Simulation summary

[DFT (r2SCAN)] low-density non-crystalline InGaZnO4 (mass density 4.75 g/cm³), Ga atom (bonded to 4 O; 2.26 Å from the defect) at interstitial H (charge -1; as a hydroxyl; nearest metals Ga at 2.3 Å, Zn at 2.4 Å, In at 2.6 Å, Zn at 2.9 Å and In at 3.0 Å) (remark: such values missed their lab check; a learned potential made the glass; metals trap two of the electrons, and in HSE06 such forms are almost never as stable as charge +1): C_Q (e²qQ/h) of ⁷¹Ga = -18.5 MHz, asymmetry ηQ of the quadrupole coupling tensor = 0.71